compound & space group & case & method & remark & result \\
\hline
NbWS$_3$Se & P3m1, trigonal & neutral W-on-Se antisite, 24 atoms per supercell & GFN1-xTB (tight binding) & doubtful: it relaxed to a cell whose proportions differ from the given one's by over 8% & density of states within about 0.4 eV of the Fermi level 0.522 states/eV per atom \\
Fe$_3$Co$_2$Ni & P2/m, monoclinic & - & PBEsol & - & density of states within about 0.4 eV of the Fermi level 0.979 states/eV per atom; spin polarisation near the Fermi level -58.22 %; largest spin moment on one atom 2.630 μB \\
Ta$_4$CN & P2$_1$/m, monoclinic & - & r²SCAN & - & density of states within about 0.4 eV of the Fermi level 0.360 states/eV per atom \\
delta-tungsten mononitride & - & Nb at the W position, on 1 of 18 sublattice sites & PBE & - & density of states within about 0.4 eV of the Fermi level 0.492 states/eV per atom \\
TaSi$_4$C$_5$ & P3m1, trigonal & neutral Si vacancy defect (site 2 of 4), 40 atoms per supercell & PBEsol & - & density of states within about 0.4 eV of the Fermi level 0.237 states/eV per atom \\
alpha-zirconium monosilicide & - & W at the Zr position, doped with 25% tungsten & PBEsol & - & density of states within about 0.4 eV of the Fermi level 0.510 states/eV per atom \\
TaMoS$_2$Se$_2$ & P$\bar{6}$m2, hexagonal & Fe at the Ta position, on 1 of 4 sublattice sites & PBEsol & - & density of states within about 0.4 eV of the Fermi level 0.253 states/eV per atom \\
TiTaSi$_4$ & C2, monoclinic & Mo at the Ti position, on 1 of 5 sublattice sites & LDA & - & density of states within about 0.4 eV of the Fermi level 0.421 states/eV per atom \\
Ag$_3$In$_2$ & R$\bar{3}$m, rhombohedral & - & PBE & - & density of states within about 0.4 eV of the Fermi level 0.295 states/eV per atom \\
D023 ZrAl3 & I4/mmm & Zn substituting for Al (site 2 of 3), 16.7% Zn & rSCAN & - & density of states within about 0.4 eV of the Fermi level 0.284 states/eV per atom \\
delta′-Ti2N & I41/amd & - & LDA & - & density of states within about 0.4 eV of the Fermi level 0.454 states/eV per atom \\
Ca3Au3PSb2 & P-6 & S substituting for Sb (next to 6 Au and 3 Ca), 8.33% S & r²SCAN & - & density of states within about 0.4 eV of the Fermi level 0.119 states/eV per atom \\
TiSnS2Se2 & - & sheet & LDA & - & density of states within about 0.4 eV of the Fermi level 0.267 states/eV per atom \\
C14 Laves phase TiFe$_2$ & P6$_3$/mmc, hexagonal & Mn at the Ti position, doped with 25% manganese & RPBE & doubtful & density of states within about 0.4 eV of the Fermi level 1.008 states/eV per atom; spin polarisation near the Fermi level -0.71 %; net spin moment of the cell 14.13 μB; largest spin moment on one atom 3.226 μB \\
corundum-type titanium(III) oxide & R$\bar{3}$c, rhombohedral & Zr at the Ti position, doped with 25% zirconium & PBE & doubtful & density of states within about 0.4 eV of the Fermi level 0.506 states/eV per atom \\
Hf$_3$VN$_4$ & R$\bar{3}$m, rhombohedral & - & RPBE & - & density of states within about 0.4 eV of the Fermi level 0.446 states/eV per atom \\
Pb$_2$TiTaO$_6$ & P4/mmm, tetragonal & neutral interstitial Ti, 30 atoms per supercell & r²SCAN & - & density of states within about 0.4 eV of the Fermi level 0.327 states/eV per atom \\
W$_6$MoN$_7$ & P$\bar{6}$m2, hexagonal & - & PBEsol & - & density of states within about 0.4 eV of the Fermi level 0.511 states/eV per atom \\
TaWMo & I4mm & Zr substituting for Ta, 1 in 9 & LDA & - & density of states within about 0.4 eV of the Fermi level 0.498 states/eV per atom \\
HfTa$_2$NbC$_4$ & Cmmm, orthorhombic & - & PBE & - & density of states within about 0.4 eV of the Fermi level 0.309 states/eV per atom; shear modulus (Hill average) 209.4 GPa; Young's modulus (Hill average) 509.1 GPa; Poisson's ratio (Hill average) 0.216 \\
MoSi$_2$C$_3$ & P3m1, trigonal & neutral Si-on-C antisite (next to 3 Mo and 1 Si), 24 atoms per supercell & PBEsol & - & density of states within about 0.4 eV of the Fermi level 0.340 states/eV per atom \\
HfMoN$_2$ & P$\bar{6}$m2, hexagonal & C at the N position, doped with 25% carbon & r²SCAN & - & density of states within about 0.4 eV of the Fermi level 0.471 states/eV per atom \\
LiFeVO4 & Cmcm & - & r²SCAN & doubtful & density of states within about 0.4 eV of the Fermi level 0.226 states/eV per atom; spin polarisation near the Fermi level -95.04 % \\
HfZr3N4 & Pm-3m & Ta substituting for Hf, 1 in 4 & rev-vdW-DF2 & - & density of states within about 0.4 eV of the Fermi level 0.303 states/eV per atom \\
Pt$_3$TeSe$_5$ & P3m1, trigonal & neutral Pt vacancy defect (site 2 of 3), 36 atoms per supercell & LDA & - & density of states within about 0.4 eV of the Fermi level 0.366 states/eV per atom \\
TaMo$_2$CrN$_4$ & P3m1, trigonal & neutral Cr vacancy defect, 32 atoms per supercell & PBEsol & doubtful: the cells may be in different spin or electronic states, so their differences needn't come from the stated change & density of states within about 0.4 eV of the Fermi level 0.313 states/eV per atom; spin polarisation near the Fermi level 10.55 %; net spin moment of the cell 2.422 μB; largest spin moment on one atom 0.672 μB \\
NbMoCN & P3m1, trigonal & neutral Nb vacancy defect, 36 atoms per supercell & PBE & - & density of states within about 0.4 eV of the Fermi level 0.302 states/eV per atom \\
SnGe$_4$Si & P3m1, trigonal & - & PBEsol & - & density of states within about 0.4 eV of the Fermi level 0.085 states/eV per atom \\
SnPt$_3$S$_2$Se$_6$ & P3m1, trigonal & - & PBE+D3(BJ) & doubtful: it relaxed to a cell whose proportions differ from the given one's by over 8% & density of states within about 0.4 eV of the Fermi level 0.195 states/eV per atom \\
ordered Sn$_{0.375}$Si$_{0.625}$ & P1, triclinic & neutral Si-on-Sn antisite (next to 2 Si and 2 Sn), 32 atoms per supercell & r²SCAN & - & density of states within about 0.4 eV of the Fermi level 0.100 states/eV per atom \\
CsAgF$_3$ & I4/mcm, tetragonal & K at the Cs position, on 1 of 6 sublattice sites & PBEsol & - & density of states within about 0.4 eV of the Fermi level 0.247 states/eV per atom \\
CuAu-type NaBi & - & neutral Bi vacancy defect, 32 atoms per supercell & LDA & - & density of states within about 0.4 eV of the Fermi level 0.416 states/eV per atom \\